Simulation summary

PBEsol on HSE06 geometries run on zinc(II) oxide (ZnO), Te_O center, charge +1, spin 1/2, about C1 symmetry, nucleus: Zn with 3 O at 1.93 to 1.94 Å and 1 Te at 2.53 Å, 2.53 Å from the atom with the most spin finished: ⁶⁷Zn quadrupolar coupling constant CQ = 32.6 MHz, integrated spin magnetization in the atom's Voronoi volume = 0.038 electrons